{"formula": "ordered Ta₀.₅Nb₀.₅P", "sg": "Imm2", "case": "Imm2 configuration, 17% heteroatomic pairs", "xc": "DFT (PBEsol)", "energy relative to the Imm2 ordering with 33% unlike pairs [meV atom⁻¹]": 0.484}